monoclinic SnTi2Pb3O9 (Cm) was studied in revPBE (remark: doubtful: it includes the strain energy of another functional's geometry), where its formation energy equals -1.81 eV per atom. Within HSE06@PBE, InGa2N3 (Cm) (+2% biaxial strain in the (100) plane) is found to have a calculated minimum vertical band gap of 1.408 eV. Within DFT (PBEsol), GePbCSn (Pmm2) is found to have a cell volume per atom of 23.0 Å³/atom. Within PET-OMat-S (machine-learned potential), VFe2Al (Fm-3m) (-4.5% uniaxial strain along [001], other dimensions held) is found to have a frequency of the lowest Γ-point optical mode (negative values denote imaginary frequencies) of 254.4 cm-1. trigonal Hf3S4Se2 (P-3m1) was studied in HSE06@PBE, where its calculated E_gap equals 1.31 eV. Within TASK, tetragonal SnHfSr2O6 (I4/m) is found to have a calculated minimum vertical band gap of 6.068 eV. Within DFT (r2SCAN), orthorhombic ordered Sn0.4Ge0.2Si0.4 (Imm2) (+2.4% axial strain along [100] at fixed cross-section) is found to have a mean NN distance of 2.535 Å, a shortest Sn nearest-neighbour distance of 2.596 Å and a first-shell Sn bond distance (max.) of 2.780 Å. Within DFT (PBEsol), rhombohedral GaCuO2 (R3m) (biaxially strained by -1.5% in the (0001) plane) is found to have a D(E) averaged from about 0.2 eV below to about 0.2 eV above EF of 0.370 states/eV per atom, a mean Fermi velocity ⟨vF⟩ of 1.616 10⁵ m/s, an E(ε) − E(0) of 3.735 meV/atom and a mean biaxial stress (tension positive) of -2.911 GPa. rhombohedral VTiO3 (R3c) was studied in DFT (LDA) (remark: doubtful: it includes the strain energy of another functional's geometry), where its formation energy equals -2.96 eV per atom. Within DFT (PBEsol), Zr3SiO8 (P-43m) (+3.6% uniaxial strain along [110], other dimensions held) is found to have a calculated minimum vertical band gap of 3.628 eV. Pb2TiSnO6 (P4/mmm) was studied in DFT (PBEsol), where its formation energy equals -1.88 eV per atom. orthorhombic Sn2Cu3Co3 (Pmm2) (-0.75% uniaxial strain parallel to [010]) was studied in MACE-MPA-0 (machine-learned potential), where its E(ε) − E(0) equals 0.287 meV/atom and its uniaxial tensile stress (negative in compression) equals -0.921 GPa.